1. SnSi5C3Ge3 in Cm: SevenNet-0 (machine-learned potential) formation energy 0.20 eV per atom
2. KNaGeF6 in F-43m: PBEsol formation energy -2.74 eV per atom